Calculated properties

When Hf3C2P (P63/mmc) is calculated with r²SCAN, the average interband ε₂ between 800 and 2500 nm is 8.1.
When the lutetium rhodium germanide LuRhGe (Pnma, No. 62) is calculated with r²SCAN, the average interband ε₂ between 800 and 2500 nm is 29.
We ran r²SCAN on Mn3Ni5 intermetallic (Cmmm, No. 65) and found that its average interband ε₂ between 800 and 2500 nm is 39.
We ran r²SCAN on SrAu11Zn intermetallic (C2/m, No. 12) and found that its average interband ε₂ between 800 and 2500 nm is 41.
When PtCu9Au2 intermetallic (P4/mmm, No. 123) is calculated with r²SCAN, the average interband ε₂ between 800 and 2500 nm is 50.
When Cu3CrS4 (I-42m) is calculated with r²SCAN, the average interband ε₂ between 800 and 2500 nm is 15.
When Pt6AuAl intermetallic (P4/mmm, No. 123) is calculated with r²SCAN, the average interband ε₂ between 800 and 2500 nm is 47.
We ran r²SCAN+rVV10 on Ba3Au2Bi4 (C2/m) and found that its average interband ε₂ between 800 and 2500 nm is 17.
When La3Zn2Ga intermetallic (P4/mmm, No. 123) is calculated with r²SCAN, the average interband ε₂ between 800 and 2500 nm is 33.
We ran r²SCAN on the molybdenum selenide Mo15Se19 (R-3c, No. 167) and found that its average interband ε₂ between 800 and 2500 nm is 11.
When Sr2GaSn (P21/m) is calculated with r²SCAN, the average interband ε₂ between 800 and 2500 nm is 9.0.
When YAgGa2Al2 intermetallic (P-3m1, No. 164) is calculated with r²SCAN, the average interband ε₂ between 800 and 2500 nm is 46.